Computed values

At the PBEsol level, the (100) surface plane of orthorhombic LiCaBi (Pnma, No. 62) (15.4 Å film) shows an E_surf of 0.91 J m-2.

According to PBEsol, the (110) surface of Zr3PtN (Cmcm) (6.4 Å film) has an E_surf of 2.17 J m-2.

At the HSE12s level, the (10-11) surface of RuPt (R-3m) (7.0 Å film) (remark: doubtful: it includes the strain energy of another functional's geometry) shows an E_surf of 2.37 J m-2.

According to r2SCAN+D3(BJ), the (010) surface plane of monoclinic YHOSe (P21/m, No. 11) (11.8 Å film) has an E_surf of 0.85 J m-2.

According to N12, the (101) surface of Ti4GeSi (P4/mcc) (3.9 Å film) (remark: doubtful: it includes the strain energy of another functional's geometry) has an E_surf of 2.29 J m-2.

According to r2SCAN, the (010) surface plane of orthorhombic iridium monoboride (Pnma, No. 62) (7.7 Å film) (remark: doubtful: it includes the strain energy of another functional's geometry) has an E_surf of 2.19 J m-2.

At the EAM (force field) level, the (100) surface of FeCo4Ni8 (C2/m) (11.7 Å film) shows an E_surf of 2.19 J m-2.

At the HSE06 level, the (10-10) surface plane of hexagonal Y2Ir3Ga (P63/mmc, No. 194) (4.7 Å film) (remark: doubtful: it includes the strain energy of another functional's geometry) shows an E_surf of 1.91 J m-2.